Computed values

compound & space group & system & method & remark & result \\
\hline
In$_2$NSc$_6$ & Fm-3m & neutral hydrogen interstitial (H$_{\mathrm{i}}$), 36-atom supercell & optPBE-vdW & - & density of states within about 0.4 eV of the Fermi level 0.929 states/eV per atom \\
Au$_9$Mg$_2$ & C2/m & (0 0 1)-oriented surface, 18.7 Å thick & r2SCAN meta-GGA & - & mean distance to the nearest neighbour 2.830 Å; distance between the film's outermost nuclei 17.82 Å; shortest distance between two atoms 2.729 Å \\
Ag$_8$BaSrZn$_2$ & P-6m2 & - & r2SCAN+SOC & - & volume 21.6 Å³/atom \\
O$_6$SnV$_2$ & P-31m & (11-20)-oriented surface, 7.3 Å thick & r2SCAN meta-GGA & - & calculated band gap 0.87 eV \\
Hf$_3$In$_4$ & P4/mbm & (1 1 0)-oriented surface, 14.3 Å thick & r2SCAN meta-GGA & - & surface energy 1.12 J/m2 \\
Cd$_2$OS & I-42d & - & AM05 & doubtful: it includes the strain energy of another functional's geometry & formation energy -0.75 eV/atom \\
Cu3Au-type Cu$_3$Pt & - & - & r2SCAN meta-GGA & - & mean Fermi velocity 5.979 10⁵ m/s \\
Al$_2$O$_6$Zn$_3$ & R3m & neutral zinc-site vacancy (V$_{\mathrm{Zn}}$) (site 2 of 3), 44-atom supercell & DD-RSH-CAM & - & calculated gap between filled and empty levels 2.414 eV; net spin moment of the cell 2 μB; largest spin moment on one atom 0.665 μB \\